CsEuZnO$_{3}$ in Cmcm
functional: r2SCAN shifted to the HSE06 gap
static index of refraction (electronic only): 1.79
high-frequency dielectric constant ε$_{∞}$: 3.21
index of refraction at 589 nm: 1.82
zero-frequency electronic birefringence Δn(0): 0.127
589 nm birefringence: 0.148
V-number: 31